Zr4GaC3 in P6_3/mmc, #194, (0001) surface plane, Ga termination above Zr and, on the other side, Zr termination above C by r²SCAN → mean surface excess energy per unit area 2.06 J/m², average tensile surface stress (τ11 + τ22)/2 1.7 N/m